DFT results

K2Pd2NpSe4 (C2/m); r2SCAN+rVV10; magnetic moment at the Pd site: -0.09 μB; magnetic moment at the Np site: 3.13 μB